Simulation summary

The reaction Si2H6(g) → SiH3* + SiH3* (dissociative adsorption) at two neighbouring top atoms (bare C and bare C) on otherwise H-covered 4H-SiC(000-1) (0.98 nm² cell) was studied in ωB97M-V//r²SCAN+rVV10 (remark: not checked against measurements), where its adsorption energy prior to reaction, negative for binding equals -0.48 eV and its product energy referenced to the separated reactants equals -5.14 eV.
Within RPBE//r²SCAN+rVV10, the reaction O-Sc(C5H5)2* + H2O → O-Sc(C5H5)(OH)* + CpH (co-reactant's ligand exchange; following O-H* + ScCp3 → O-Sc(C5H5)2* + CpH; the grafted Sc is bonded to one O and one OH of the surface) on low-cristobalite SiO2(101) carrying 4.9 single (Q³) SiOH groups per 100 Å² (cell area 1.63 nm²) (remark: not checked against measurements; includes a rearrangement of the surface) is found to have an adsorption energy prior to reaction (negative values indicate binding) of -0.89 eV.
The etch step (*N)SiF3 + H2O(g) → *NH + SiF3(OH)(g) (H2O breaking the last Si-N back bond; once the site has reacted with 2 HF) on amorphous Si3N4 slab bearing 4.3 NH2 and 4.3 NH per square nanometer of surface (initial d(Si-F) = 1.58, 1.58, 1.58 Å and d(Si-N) = 1.67 Å at the reacting Si, 1.67 Å bond broken, cell area 1.16 nm²) was studied in r²SCAN+rVV10 (remark: not checked against measurements; one patch of a glass that a learned potential made; one site of one small amorphous model; the surface is metastable, as it has a lower form), where its pre-reaction adsorption energy (negative = favorable) equals -0.51 eV.
Within ωB97M-V//r²SCAN+rVV10 with a CCSD(T) cluster correction, the reaction SiCl4(g) + H* → SiCl3* + HCl(g) (exchange with a surface group; the two bonds swap partners) at a surface Si atom on (2×1) phase of H-covered Si(001) (2.36 nm² supercell) (remark: not checked against measurements) is found to have an adsorption energy prior to reaction, negative for binding of -0.37 eV, a reaction energy ΔE, separated reactants → separated products of 0.37 eV, an E(adsorbed products) − E(separated reactants), before desorption of 0.21 eV and an E_des of the gaseous product of 0.16 eV.